First-principles data

r2SCAN+rVV10 gives tetragonal AgInSnS₄ (I4̄) a magnetic moment of 0.0 Bohr magnetons per atom.

DFT (PBE) predicts that hexagonal EuMoN₂ (P6₃/mmc) has a heat of formation of -0.8 eV atom⁻¹.

r2SCAN+rVV10 gives MnNi (C2/m) a heat of formation of 0.0 eV atom⁻¹.

r2SCAN+rVV10 gives tetragonal RbReN₃Cl₅ (I4/mmm) (remark: the magnetic order is undecided) a magnetic moment of 0.0 Bohr magnetons per atom.

HSE06 hybrid DFT predicts that tetragonal Sr₃Sc₂O₅Cl₂ (I4mm) has a calculated direct band gap of 4.93 eV, a crystal density of 3.71 g/cm³ and a signed distance to the hull of all other phases (positive above) of 118 meV atom⁻¹.

r2SCAN meta-GGA predicts that rhombohedral LaRhZn₂ (R3̄m) (spin-paired calculation) has a B0 of 94 GPa.

r2SCAN+U gives Cs2Ge2O5 (I213) a magnetic moment of 0.0 Bohr magnetons per atom.

r2SCAN+rVV10 gives rhombohedral Ca₂Lu₃P₄ (R3̄m) a volume of 25 Å^3/atom.

r2SCAN+U predicts that orthorhombic NeCoF₃ (Cmmm) has a volume of 11 Å^3/atom.

crystal optics for second-harmonic generation (r2SCAN+rVV10's bands, shifted to HSE06's gap) gives triclinic AgAl₃S₅ (P1) (wavelength: 2090) a Poynting-vector walk-off ρ (optimal PM direction, λ = 2090 nm) of 0.6 °, a refractive-index anisotropy at 2090 nm of 0.029 and a min. phase-matched λ2ω of 836 nm.

r2SCAN meta-GGA gives L12 TiZn₃ (Pm3̄m) a crystal density of 6.95 g/cm³ and a cohesion energy of 2.49 eV atom⁻¹.

HSE06+D3 gives orthorhombic UO₂I₂ (Cmmm) a volume of 30 Å^3/atom.

r2SCAN+rVV10 gives tetragonal Cs₂Sn₂S₅ (I4̄2m) a magnetic moment of 0.0 Bohr magnetons per atom.

r2SCAN+rVV10 predicts that hexagonal NiO₂ (P6₃mc) has a volume of 10 Å^3/atom.

r2SCAN meta-GGA predicts that NaMnF5 (C2/c) (remark: the magnetic order is undecided) has a largest site-resolved magnetic moment of 2.36 μB, a μ_0M_s of 0.00 T and an energy gain of the FM state over the most stable alternative spin configuration of 0.0 meV per magnetic atom.

r2SCAN meta-GGA gives orthorhombic MgBe₂H₆ (Ibam) a crystal density of 0.93 g/cm³, a signed distance to the hull of all other phases (positive above) of 22 meV atom⁻¹ and a cohesion energy of 2.72 eV atom⁻¹.